First-principles data

At the DFT-r2SCAN level, the Ag<sub>9</sub>Cu(101) surface (P4/m, tetragonal) (slab thickness = 6.8 Å) (remark: doubtful: the k-mesh, or the interpolation on it, may be too coarse) shows an electronic DOS in a window of about ±0.2 eV centered on the Fermi energy of 0.257 states/eV per atom.

At the HISS level, the NiCuAl<sub>3</sub>(11-20) surface (R3m, rhombohedral) (slab thickness = 5.5 Å) shows a computed band gap of 0.00 eV.

According to PBEsol+DMFT, a S<sub>Se</sub> center (next to 4 In) in CaMnIn<sub>4</sub>Se<sub>8</sub> (R3m, rhombohedral) (1 out of 16) has a maximum dynamically screened moment of a d shell in the paramagnetic state of 4.527 μ_B and a highest instantaneous on-site magnetic moment of the d electrons of 4.567 μ_B.

At the WC level, Se substituting for Te in a sheet of Li2TeI6 (1 in 7) shows an electron affinity of 4.50 eV.

According to DFT-PBEsol, the AuRhO<sub>2</sub>(10-10) surface (P6<sub>3</sub>/mmc, hexagonal) (slab thickness = 13.3 Å) has a γ<sub>surf</sub> of 1.15 J/m².

At the SevenNet-0 (machine-learned potential) level, a neutral Ta-on-Sc antisite in Ba3Sc2TaO9 (P-3m1) (30-atom cell, from the pure elements) shows a defect formation energy of -3.45 eV.

At the HSE12s level, a neutral Va<sub>V</sub> center (site 2 of 3) in HfV<sub>3</sub>O<sub>8</sub> (Cm, monoclinic) (cell size N<sub>atoms</sub> = 36) shows a net magnetic moment of the simulation cell (spin only) of 4 μ_B and a highest spin moment of any atom of 0.864 μ_B.

At the DFT-r2SCAN level, a neutral Vac<sub>Ga</sub> center (site 2 of 3) in InGa<sub>3</sub>AsSb<sub>3</sub> (Pmm2, orthorhombic) (cell size N<sub>atoms</sub> = 32) shows an average nearest-neighbor outward relaxation at the defect site of -0.318 angstrom and a maximum host-atom displacement Δr<sub>max</sub> of 0.361 angstrom.

According to GW (G₀W₀@r²SCAN), C substituting for Sn in Si5Ge4Sn (Cm) (1 in 5) has a computed width of the largest electronic gap close to E<sub>F</sub> of 0.854 eV and a computed electronic gap between occupied and empty levels of 0.854 eV.

At the r²SCAN+SOC level, Ag<sub>9</sub>Ga<sub>2</sub>Sn<sub>16</sub> (Cm, monoclinic) (long dopant–dopant distance) (remark: doubtful: it includes the strain energy of another functional's geometry) shows a pair association energy (negative favors association) of -0.009 eV.

According to DFT-HSE06, a Hf<sub>Pd</sub> center in orthorhombic palladium diselenide (1 out of 8) has a computed electronic gap between occupied and empty levels of 0.000 eV.

According to rVV10, a Mn<sub>Ge</sub> center in GeAs<sub>2</sub>Te<sub>4</sub> (R-3m, rhombohedral) (1 out of 4) has a computed width of the largest electronic gap close to E<sub>F</sub> of 0.313 eV and a computed electronic gap between occupied and empty levels of 0.313 eV.

According to DFT-r2SCAN, a neutral Zn-on-Mg antisite in Sr5MgZn2 (Fmmm) (32-atom cell, from the pure elements) has a defect formation energy of -0.11 eV.

At the LDA (VWN) level, Y<sub>4</sub>AgZn (P4/mmm, tetragonal) shows an electronic DOS in a window of about ±0.2 eV centered on the Fermi energy of 1.437 states/eV per atom.

At the DFT-r2SCAN level, the KO<sub>3</sub>Br(11-20) surface (R3m, rhombohedral) (slab thickness = 5.9 Å) shows a computed minimum vertical band gap of 4.965 eV.

According to DFT-r2SCAN, a Cr<sub>Mg</sub> center in α-magnesium nitride (1 out of 24) has a net magnetic moment of the simulation cell (spin only) of 4 μ_B and a highest spin moment of any atom of 2.945 μ_B.

According to EAM (force field), Zr3Ti5Co2Ag6 (I4mm) (remark: doubtful: it relaxed to a cell whose proportions differ from the given one's by over 8%) has a Hill-averaged shear modulus G<sub>H</sub> of 32.30 GPa, a Young's modulus (Voigt–Reuss–Hill average) of 88.50 GPa, a Γ-point frequency of the computational cell's topmost phonon branch of 281.5 cm-1, an alloy formation enthalpy from the P4/mmm parent compounds Ti<sub>4</sub>CoAg<sub>3</sub> and Zr<sub>4</sub>CoAg<sub>3</sub> of -15.54 meV/atom, a Poisson's ratio ν<sub>H</sub> in the Hill approximation of 0.370 and a polycrystalline longitudinal sound velocity of 4.564 km s⁻¹.

According to WC, the BeCu<sub>2</sub>I<sub>4</sub>(101) surface (I-42m, tetragonal) (slab thickness = 21.0 Å) has an ionization energy of 5.29 eV.

At the HSE06+D3(BJ) level, a neutral Vac<sub>Te</sub> center (site 2 of 2) in Ga<sub>8</sub>Te<sub>2</sub>Se<sub>3</sub>S<sub>3</sub> (P1, triclinic) (cell size N<sub>atoms</sub> = 32) shows a computed width of the largest electronic gap close to E<sub>F</sub> of 0.841 eV and a computed electronic gap between occupied and empty levels of 0.841 eV.

At the SCAN+rVV10 level, Ca<sub>2</sub>Ni<sub>3</sub>As<sub>4</sub> (P4mm, tetragonal) shows an electronic DOS in a window of about ±0.4 eV centered on the Fermi energy of 0.516 states/eV per atom.

At the SevenNet-l3i5 (machine-learned potential) level, a Zn<sub>Ga</sub> center in Mo<sub>3</sub>GaSe<sub>3</sub> (P6<sub>3</sub>/m, hexagonal) (1 out of 4) shows a substitution energy of 0.52 eV.

According to DFT-PBEsol, a (100) surface slab of Nb<sub>8</sub>V<sub>2</sub>Mo (roughly 8 angstroms thick, using the ordered phase's crystallographic axes) has an electronic DOS in a window of about ±0.2 eV centered on the Fermi energy of 1.344 states/eV per atom.

According to r²SCAN+D3(BJ)+SOC, a neutral C<sub>i</sub> center in Y<sub>5</sub>C (R-3m, rhombohedral) (24-site supercell, μ_Y at the Y-rich limit) (remark: doubtful: it includes the strain energy of another functional's geometry) has a defect formation energy of 0.20 eV.

According to vdW-DF-cx, the CaLa<sub>2</sub>Ag<sub>6</sub>(10-10) surface (P6/mmm, hexagonal) (slab thickness = 7.1 Å) has a computed band gap of 0.00 eV.